First-principles data

SrRuO3/t-PbTiO3 (P4mm)/SrRuO3 (001) junction with SrO-terminated electrodes at zero bias (short circuit), tFE = 21 cation layers, TiO2-terminated, cubic perovskite SrRuO3 strained to the FE lattice, sharp interfaces, single domain / RPBE on r2SCAN+rVV10 geometries (remark: not checked against measurements; sensitive to spin; carriers spilled into the film in r2SCAN+rVV10, so barriers and fields reflect a pinned band edge, not the interface) / out-of-plane electric field Ez inside the film (negative if antiparallel to P): -3.8 MV/cm
diamond (C), H-vacancy pair (H_i–V_C), charge 0, spin 3/2, about C3v symmetry, nucleus: C with 4 C at 1.54 Å, 2.52 Å from the atom with the most spin, mean of 3 alike, the higher in isotropic coupling's size of 2 such / r2SCAN on HSE06 geometries (remark: a state with opposed spins is lower; not HSE06's ground state; in a test radical the isotropic part was over 25% off the all-electron value) / isotropic ¹³C hyperfine coupling constant: 4.50 MHz / ¹³C anisotropic hyperfine parameter b (A∥ = a + 2b): -0.43 MHz
bare W(110), reaction [C4H10O3P]H* + Ru(EtCp)2 → [C4H10O3P]Ru(EtCp)* + EtCpH (Ru(EtCp)2 = bis(ethylcyclopentadienyl)ruthenium) at a full inhibitor layer of butylphosphonic acid (bound by BuPO3H2 → PC4H10O3* + ½ H2; 5.4 per nm²), 1.48 nm² cell, gas at 10 Pa / transition-state theory on r2SCAN+rVV10 (remark: not checked against measurements; from a constrained structure, not a true saddle; the final products' energy is unknown; with estimated vibrations) / base-10 logarithm of the per-site net rate in s⁻¹ at 150 °C, assuming no competing reactions: -78.2 / base-10 logarithm of the per-site net rate in s⁻¹ at 250 °C, assuming no competing reactions: -63.6 / base-10 logarithm of the per-site net rate in s⁻¹ at 350 °C, assuming no competing reactions: -53.7
gaseous TiCl2Br2, name: dibromodichlorotitanium / binary-encounter-Bethe (BEB) theory on Hartree-Fock orbitals with an ωB97M-V threshold (remark: not checked against measurements; Hartree-Fock's electronic state may differ from DFT's) / kiz (Maxwellian, Te = 2 eV): 2.5e-16 m³/s / kiz (Maxwellian, Te = 3 eV): 2.7e-15 m³/s / kiz (Maxwellian, Te = 5 eV): 2e-14 m³/s / kiz (Maxwellian, Te = 10 eV): 1.1e-13 m³/s
cleavage of the W(CO)–PH3 bond in gas-phase W(CO)(PH3) / PBE0-D3(BJ)//ωB97X-D3(BJ) (remark: not checked against measurements; a ground state's spin is unsure) / D_0: 1.47 eV
gas-phase EI fragmentation pathway MoSF4 + e⁻ → MoSF3 + F⁺ + 2e⁻ / ωB97M-V//ωB97X-D3(BJ) (remark: not checked against measurements) / 0 K thermochemical threshold energy: 21.72 eV
(110)-oriented silicon in which every top surface atom carries one H atom, etch step (*Si)(*SiH)SiF2 + HCl(g) → (*Si)SiClF2 + *SiH2 (HCl breaking the Si-Si chain bond; once the site has reacted with 1 HF), periodic slab with a lateral area of 1.25 nm² / RPBE//r2SCAN+rVV10 (remark: not checked against measurements) / ΔE_ads prior to reaction (< 0 when bound): -0.02 eV / E(product) − E(separated reactants): 0.53 eV / relative energy of the product at the best site found (separated reactants as zero): 0.54 eV
am-InGaZnO4, O atom (bonded to 1 In and 2 Zn; to 2 In and 2 Zn without the defect; 3.97 Å from the defect) at an O vacancy (charge +2; the missing O was bonded to 1 Ga and 3 Zn; nearest metals Zn at 2.1 Å, Zn at 2.1 Å, Ga at 2.1 Å, Zn at 2.3 Å and Ga at 3.1 Å) / HSE06 on r2SCAN geometries (remark: such values missed their lab check; a learned potential made the glass) / electric quadrupole coupling constant C_Q of the O-17 nucleus: 5.37 MHz
α-PbO2-type TiO2 with 2 Sr for Ti and 2 O vacancies in 8 formula units, lowest arrangement found, stress-free / r2SCAN+rVV10 (remark: this method missed its lab check; the rutile cell is probably only metastable; the rutile cell is partly reconstructed; functionals give different forms of the rutile cell; the α-PbO2-type cell is probably only metastable; the α-PbO2-type cell is partly reconstructed; these methods wrongly put other TiO2 phases below rutile; the α-PbO2-type cell's phonons weren't tested) / relative energy (rutile = 0): 55.5 meV per formula unit
silicon vacancy at the hafnium-terminated (110) face of Hf2Si in the CuAl2 structure, top atoms rearranged into the most stable geometry found in the bulk-terminated surface cell / RPBE (remark: the same calculation in r2SCAN missed its lab check on pure metals' adatoms; uses lower magnetic states in which it wasn't relaxed; this form of the face wouldn't be stable in equilibrium) / energy barrier to migration parallel to [1-1-1]: 0.83 eV / sum of formation and migration energies for diffusion along [1-1-1], stoichiometric composition at 300 °C: 2.21 eV / migration barrier perpendicular to [1-1-1]: 1.44 eV / diffusion activation energy Q = E_f + Em across [1-1-1], stoichiometric crystal at 300 °C: 2.82 eV
oxygen interstitial near the heterointerface of an amorphous HfO2 film on amorphous InGaZn4O7, host a-HfO2, depth from interface 1: 1.2 Å, bonded neighbors: 2 O at q = +2, 2 Hf and 1 Zn at q = -2 / HSE06 hybrid DFT (remark: one site in one model; the defect moves or rebonds away from this site; its depth differs with its charge; this method missed its lab check; includes rebonding) / mass-weighted atomic displacement on charge capture or emission, ΔQ (+2/0): 22.0 amu^½ Å
the aqueous cleavage of the Si-Ge bond of SiH2(GeH3)-GeH3 (a cluster model of SiGe) by F⁻, 3 further explicit waters, etchant at 1 mol/L, associative path / DLPNO-CCSD(T)/CBS//B3LYP-D4 plus ωB97M-V/SMD solvation (remark: this method missed its lab check; ωB97M-V's barriers for Ge and SiGe are far above those from measured etch rates) / Δ‡G at 25 °C (greatest increase from the reactants or any preceding local minimum): 89.4 kJ/mol / common logarithm of the transition-state theory (TST) rate per bond per second in 1 molar etchant at 25 °C: -2.9
gas-phase dissociative ionization e⁻ + InF3(thf) → InF2(thf) + F⁺ + 2 e⁻, thf: tetrahydrofuran / r2SCAN-D4//ωB97X-D3(BJ) (remark: not checked against measurements) / 0 K thermochemical threshold energy: 22.17 eV
In-Zn-O in the amorphous phase (In:Zn at. ratio 1:1), O atom (bonded to 3 In at 2.05 to 2.12 Å), quenched structure 4, no defects / r2SCAN with semicore states (remark: such values missed their lab check; a learned potential made the glass) / electric quadrupole coupling constant C_Q of the O-17 nucleus: 5.41 MHz
Cu(100), with half a layer of Cl in fourfold hollows (c(2×2)), reaction Cl* + BuSH → SBu* + HCl (BuSH = butanethiol), 1.01 nm² cell / r2SCAN+rVV10 / H–Cl separation at the saddle point for the bond that forms: 1.41 angstrom / S–Cu separation at the saddle point for the bond that forms: 2.21 angstrom / H–S separation at the saddle point for the bond that breaks: 1.80 angstrom / smallest of the 4 scissile chlorine–copper bond distances at the transition state: 2.65 angstrom / longest chlorine–copper distance in the transition state among the 4 such bonds broken in the reaction: 3.78 angstrom / lower bound for the imaginary normal-mode frequency of the first-order saddle point: 44 cm⁻¹
the gas-phase ion-pair formation e⁻ + Ta(O)H(OiPr)2 → Ta(O)H(OiPr)⁻ + OiPr⁺ (rearranged) + e⁻ / B2GP-PLYP-D3(BJ)//ωB97X-D3(BJ) (remark: not checked against measurements) / 0 K thermochemical threshold energy: 10.18 eV
F occupying the oxygen site in amorphous 2:1:2 In-Ga-Zn oxide, Fermi energy at the conduction band edge, ½F2 and ½O2 reference states, O site formerly bound to Ga (1.80 Å), Zn (1.96 Å), In (2.10 Å) / r2SCAN meta-GGA (remark: a learned potential made the glass; not checked against measurements; one site in one model; in a larger cell the conduction band may take its electrons) / formation energy in charge state -1: 1.21 eV
w-Al0.75Sc0.25N:(Hf,C) with Hf substituting 8.33% of cations and C substituting 8.33% of anions, zero stress, single Al32Sc12Hf4C4N44 SQS, homogeneous polarization switching via the nonpolar h-BN-like phase / r2SCAN meta-GGA (remark: not checked against measurements) / energy barrier for polarization reversal: 106.8 meV per formula unit / total energy change on polarization reversal with the dopant configuration frozen: 19.5 meV per formula unit / half of the polarisation reversal 2P_s along the c-axis: 103.7 μC/cm²
EI fragmentation Fe(CO)(NO)2 + e⁻ → [CO]⁺ + Fe(NO)2 + 2e⁻ (gas phase) / r2SCAN-D4//ωB97X-D3(BJ) (remark: not checked against measurements) / 0 K thermochemical threshold energy: 15.60 eV
gallium nitride GaN, N-B pair (N_i–B_Ga), charge +1, spin 1, about Cs symmetry, nucleus: Ga with 4 N at 1.93 to 1.96 Å, 4.27 Å from the atom with the most spin, mean of 2 alike / HSE06 hybrid DFT / ⁶⁹Ga quadrupole coupling constant: 7.04 MHz / nuclear quadrupole coupling asymmetry η: 0.30 / net spin within the atom's Voronoi cell: 0.007 electrons / s-orbital spin population in the atom's PAW sphere: 0.002 electrons / integrated p spin density inside the atomic PAW sphere: 0.005 electrons / integrated d spin density inside the atomic PAW sphere: 0.001 electrons
SiBr2Cl2 adsorbed on Si-terminated NbSi2(10-12) / detailed balance with unit sticking on optB88-vdW//rev-vdW-DF2 (remark: the same calculation in rev-vdW-DF2 missed its lab check on binding energies) / desorption rate constant at 200 °C, log10(k/s⁻¹): 11.4 / desorption rate constant at 300 °C, log10(k/s⁻¹): 12.2 / desorption rate constant at 400 °C, log10(k/s⁻¹): 12.8
third transition state in the aqueous cleavage of the Si-O bond of SiF3-OSO2OH (a cluster model of SiO2 in sulfuric acid) by HF2⁻, 3 further explicit waters, etchant at 1 mol/L, associative path; at this point: Si-O breaks and 2 H transfers / ωB97M-V/SMD//B3LYP-D4 / Si-O WBO (bond to leaving group): 0.05 / IAO partial charge of the central Si: 2.07 e / leaving O atom charge (IAO): -1.02 e
freestanding (0001)-oriented film of wurtzite AlN (P63mc, 10 cation layers thick), no adsorbates / r2SCAN+rVV10 (remark: not checked against measurements; includes the effect of the field from its faces' net charge) / excess normal force per unit width per face along the 3.10 Å cell edge (positive in tension): -3.63 N/m / half the slab's total excess 2D stress perpendicular to the 3.10 Å lattice vector (tensile positive): -3.63 N/m / magnitude of the excess stress σxy per face (x along the 3.10 Å cell edge): 0.00 N/m
dissociative attachment process e + CF3CH=CHF → F⁻ + CF3CHCH in the gas phase, parent molecule: (E)-1,3,3,3-tetrafluoropropene / B2GP-PLYP-D3(BJ)//ωB97X-D3(BJ) (remark: not checked against measurements) / 0 K thermochemical threshold energy: 1.92 eV
SiO2 in non-crystalline form, reaction Si-O + HBr → Si-Br + H-O of one molecule with one Si-O bond, transition structure for scission of a representative 1.61 Å bond in a 158° Si–O–Si bridge, target Si bound to 4 O, departing O to 2 Si / r2SCAN+rVV10 (remark: a learned potential made the glass) / Bader charge on Si at the site of attack: 3.14 e / leaving O Bader charge: -1.51 e / Bader charge on the Br atom of the molecule: -0.65 e / net atomic charge of the transferred H from Bader analysis: 0.65 e
surface-bound CH on the (211) facet of rhodium, simulation cell of 1.07 nm² in the surface plane / rev-vdW-DF2 / integral formation energy per adsorbate at 13.1 nm⁻², CH4(g)/H2(g) references: 1.18 eV / integral formation energy per adsorbate at 15.0 nm⁻², CH4(g)/H2(g) references: 1.38 eV / integral formation energy per adsorbate at 15.9 nm⁻², CH4(g)/H2(g) references: 1.47 eV / integral formation energy per adsorbate at 16.9 nm⁻², CH4(g)/H2(g) references: 1.57 eV
gaseous TiOF, name: fluorooxotitanium / r2SCAN-D4//ωB97X-D3(BJ) (remark: not checked against measurements; a ground state's spin is unsure; an electronic state is unsure) / E(neutral) − E(anion) at the anion's equilibrium geometry: 1.49 eV
HfO2/Si(001), O atom (bonded to 2 Si at 1.59 to 1.67 Å with an angle of 144°; 1.6 Å from the defect's centre; 0.2 Å into the Si from the interface) at a Si dangling bond (backed by two Si and one O) (charge +1; 1.1 Å into the Si from the interface) in a stack / HSE06 hybrid DFT (remark: one small model of the interface) / ground-state intrinsic atomic orbital (IAO) charge on the oxygen atom: -0.87 e
calcium silver germanide CaAg2Ge2 in I4/mmm / RPBE (remark: not checked against measurements) / λep: 0.342 / electron–phonon transport coupling parameter λtr for current along a: 0.336 / transport electron-phonon coupling strength λtr for current along c: 0.309 / logarithmically averaged phonon energy ħω_log: 11.1 meV
gas-phase reaction Al(CH3CH(CH3)O)(CH3)2 + Si(OH)3(Si(OH)3) → Al(Si(OH)3)(CH3)2 + Si(OH)3(OCH(CH3)2), second reactant: a molecular model of an oxygen vacancy, which is an Si-Si bond; surface modeled: silica / ωB97M-V//ωB97X-D3(BJ) (remark: another of the model's groups binds in the highest saddle, which may lie too low) / Eckart tunneling coefficient of the highest-lying transition state at 100 °C: 1 / Eckart tunneling coefficient of the highest-lying transition state at 200 °C: 1 / Eckart tunneling coefficient of the highest-lying transition state at 300 °C: 1 / Eckart tunneling coefficient of the highest-lying transition state at 400 °C: 1
titanium silicide TiSi in Pnma, off-center O on Si's site / RPBE + defect scattering theory (remark: not checked against measurements; only the initial slope, as a whole at.% may add far less) / Tr(Δρ0)/(3c) (c → 0): 34.3 μΩ cm per at.%
one Cl atom replacing one O atom in amorphous Ga-Zn oxide (Ga:Zn atomic ratio 1:1), O site, original bond lengths 1.79 Å (Ga), 1.90 Å (Zn), 1.95 Å (Zn), Fermi energy at the CBM, relative to ½Cl2 and ½O2 / HISS (remark: a learned potential made the glass; not checked against measurements; one site in one model; the ion has left its site, so it's more like an interstitial near a neutral vacancy) / formation energy in charge state -1: 1.57 eV